Computed values

Within DFT (PBEsol), CsSrCl3 in Cmcm (-0.75% biaxial strain in the (100) plane) is found to have a calculated energy band gap of 5.34 eV.
Within DFT (PBEsol), ScGaO3 in C2/m (uniaxially strained by -3% along [100], zero transverse strain) is found to have a calculated energy band gap of 3.60 eV.
alpha-tin monoxide (-2% isotropic strain within the (001) plane) was studied in r²SCAN+D3(BJ) (remark: doubtful), where its strain-induced change in total energy equals 9.121 meV per atom.
Within DFT (PBE), YLuSi2O7 in C2 is found to have an average nearest-neighbor distance at the 6-coordinate Y site of 2.283 Å.
Within r2SCAN meta-GGA, MoNb2N3 in P-3m1 is found to have a volume per atom of 10.5 Å³/atom.
Within DFT (PBE), RuCoSnAl in P4mm (-1% isotropic strain within the (001) plane) is found to have a unit cell dimension a of 3.069 Å, a c-axis lattice parameter of 6.051 Å, a mass per unit volume of 8.907 g/cm^3, a mean nearest-neighbour (NN) spacing of 2.613 Å, a shortest Ru–neighbor distance in the first coordination shell of 2.605 Å and a d_max from Ru to its first coordination shell of 3.180 Å.
Within MS2, wurtzite aluminum antimonide in P6_3mc is found to have a calculated direct band gap of 1.474 eV. Experimentally, AlSb (zincblende, F-43m) has a smallest direct gap of 2.39 eV (0 K).
Within DFT (PBE), ordered Cd0.5Zn0.5S0.5Se0.5 in Amm2 (keeping the PbZnSSe lattice) is found to have a DOS near EF (about ±0.2 eV) of 0.192 states/eV per atom and a ⟨vF⟩ of 3.739 10⁵ m/s.